DFT results

- wurtzite BeO with Zn on 41.7% of the cation sites, stress-free, one quasi-random Be28Zn20O48 cell, single domain: DFT-PBEsol (remark: not checked against measurements) piezoelectric stress coefficient e33 0.83 C/m², piezoelectric stress coefficient e31 -0.42 C/m², piezoelectric stress coefficient e15 -0.25 C/m², e31,f -0.70 C/m²
- calcium-doped wurtzite ZnO (16.7% of cation sites), zero stress, single Zn40Ca8O48 SQS, monodomain state: DFT (LDA) (remark: not checked against measurements) piezoelectric stress coefficient e33 1.59 C/m², piezoelectric stress coefficient e31 -0.67 C/m², piezoelectric stress coefficient e15 -0.47 C/m², e31,f -1.76 C/m²
- a-InZnO (In:Zn = 1:1), O atom (bonded to 3 In and 1 Zn; 3.07 Å from the defect) at an O vacancy holding one H (charge +1; as H on metal; the missing O was bonded to 2 In and 1 Zn; nearest metals Zn at 1.9 Å, In at 1.9 Å, In at 2.1 Å, Zn at 3.4 Å and Zn at 3.5 Å): DFT-r2SCAN (remark: not checked against measurements; a learned potential made the glass; without the cell's charged background, about 0.2 eV higher per unit of positive charge; with the core hole its sign may differ) initial-state O 1s binding energy relative to the average for oxygen in the defect-free film 0.17 eV, ΔEB(O 1s, initial state) with respect to the same site in the defect-free cell 0.07 eV
- gas-phase dissociative electron attachment e⁻ + BEt3 → BEt2⁻ + C2H5: PBE0-D3(BJ)//ωB97X-D3(BJ) (remark: not checked against measurements) thermochemical threshold at 0 K 3.98 eV
- cubic boron nitride, point defect W_B, defect charge +1, spin moment 2 μB, concentration 1·10²⁰ cm⁻³, neglecting scattering by free electrons and holes: PBEsol (partly with r2SCAN force constants) + T-matrix and Boltzmann transport (remark: the same calculation in r2SCAN missed its lab check on dopants that give free carriers; the defect's scattering is probably a little low; leaves out scattering by the defect's spin or reorientation; from a small supercell, whose images affect the defect strongly) avg. phonon-defect scattering rate (ΔIFC only, f = 3 THz) 0.73 ns⁻¹, avg. phonon-defect scattering rate (ΔIFC only, f = 4 THz) 2.7 ns⁻¹, avg. phonon-defect scattering rate (ΔIFC only, f = 6 THz) 27 ns⁻¹, avg. phonon-defect scattering rate (ΔIFC only, f = 8 THz) 320 ns⁻¹, avg. phonon-defect scattering rate (ΔIFC only, f = 12 THz) 150 ns⁻¹, avg. phonon-defect scattering rate (ΔIFC only, f = 16 THz) 130 ns⁻¹
- Be-Zr co-doped wurtzite GaN with 8.33% Be and 8.33% Zr on the cation sites, relaxed lattice parameters and positions (zero stress), one Ga40Be4Zr4N48 SQS, no configurational averaging: r2SCAN+rVV10 volume/cation 22.67 Å3, c/a lattice parameter ratio 1.615, u_avg (wurtzite internal parameter) 0.3789
- (Sc_Al)₂ complex at the 180° domain wall lying in the (21-30) plane of wurtzite AlN, IDB* with kinks 2.5 u.c. apart, migration step = shift of the existing kinks, q = 0, r1 = (0.333, 0.667, 0), r2 = (-0.667, -0.333, 0) (fractional, nonpolar parent cell), A_wall = 123 Å² per defect: HSE06 on r2SCAN+rVV10 geometries (remark: not checked against measurements) overall energy barrier for the domain wall to pass the defect, easier direction 1.572 eV, largest overall uphill energy for the domain wall to get past the defect, harder of the two directions 1.586 eV, domain-wall motion barrier without the defect, for the same wall area 1.497 eV
- amorphous InGaZnO_x (In/Ga/Zn molar ratio 3/1/2), O atom (neighbours Zn at 2.02 Å (which has 5 O), Zn at 2.06 Å (5 O), In at 2.11 Å (4 O), In at 2.16 Å (6 O); 2.62 Å from the defect) at interstitial H (charge 0; as H on metal; nearest metals Zn at 1.9 Å, In at 2.0 Å, Ga at 2.6 Å, In at 2.9 Å and Zn at 3.0 Å): HSE06 on r2SCAN geometries (remark: a learned potential made the glass; the structure isn't a minimum in HSE06; this form is never the stable one in HSE06) site-projected s spin magnetisation (PAW sphere) 0.003 electrons, p-electron spin moment of the atom within its PAW sphere 0.123 electrons
- a-InZnO (In:Zn = 1:2), In atom (bonded to 5 O at 2.06 to 2.23 Å), non-defective cell, melt-quench realization 2: DFT-r2SCAN (remark: such values missed their lab check, which had only other elements; a learned potential made the glass) ¹¹⁵In C_Q -113 MHz, EFG asymmetry parameter η 0.56
- pristine NiSi(010) in the Pnma setting with b as the smallest lattice parameter, Cl atom (bonded to Si of the surface; one of 3 alike) of reacted InCl3 (split into In (on Ni) and 3 × Cl (on Si)), coverage = 0.89/nm2: r2SCAN ΔSCF on r2SCAN+rVV10 geometries (remark: not checked against measurements; the thin slab distorts; the surface is metastable, as it has a lower form; other products may be lower) BE(Cl 2p3/2) + Φ(adsorbate-free surface) − BE(Cl 2p3/2, Cl bonded to In in InCl3 gas) -2.34 eV, initial-state Cl 2p3/2 chemical shift referenced to In-bonded Cl in the free InCl3 molecule, after adding the surface's pre-adsorption work function 0.12 eV, final-state contribution to the Cl 2p3/2 core-level shift relative to Cl bonded to In in gas-phase InCl3, with the work function of the adsorbate-free surface added -2.46 eV
- the reaction ZrBr4* → ZrBr3* + Br* on Si-terminated ZrSi2(021) (axes c < a < b): harmonic transition-state theory on optB88-vdW//rev-vdW-DF2 (remark: the same calculation in rev-vdW-DF2 missed its lab check on barriers) log10 of the forward rate coefficient in s⁻¹ at 200 °C 9.5, log10 of the forward rate coefficient in s⁻¹ at 300 °C 10.1, log10 of the forward rate coefficient in s⁻¹ at 400 °C 10.4, log10 of the reverse rate constant in s⁻¹ at 300 °C, per site at unit coverages 3.1, log10 of the reactive uptake coefficient per gas-surface collision at T = 300 °C 0.0
- aqueous conversion of [CoF6]³⁻ (octahedral, singlet) to [CoF6]³⁻ (octahedral, quintet): ωB97M-V/SMD//B3LYP-D4 with no outer waters (remark: not checked against measurements; a species may have a lower form) standard Gibbs energy change at 25 °C -8.5 kJ mol⁻¹